Crystal; Space group; System; Theory; Calculated band gap [eV]; measured
zinc-blende magnesium selenide; -; +1.2% biaxial strain in the (111) plane; DD-r2SCANH; 4.42; unstrained MgSe (zinc blende, F-43m): band gap = 4.05 eV (300 K)
MgZrIrAl; F4̄3m; -; GW (G₀W₀@HSE06); 1.59; -
SnGeSi; C2/m; -2.4% biaxial strain in the (100) plane, other dimensions held; DFT-HSE06; 0.38; -
La₂RuRhGe₂; P4̄m2; -; DFT-HSE06; 0.00; -
ordered Ga₀.₇₅Al₀.₂₅N; R3̄m; -; HSE03; 2.39; Ga0.75Al0.25N (alloy, amorphous): optical gap = 4.1 eV (film, from transmission cutoff near 300 nm, UV-visible transmission)
Au₃Ni₂In; P6̄m2; -; DFT-PBEsol; 0.00; -
orthorhombic silicon disulfide; -; -; PBE0; 4.47; -
zinc sulfide; R3m; +3% biaxial strain in the (0001) plane; DD-r2SCANH; 3.55; unstrained ZnS (phase not stated): band gap = 3.8 eV (298 K)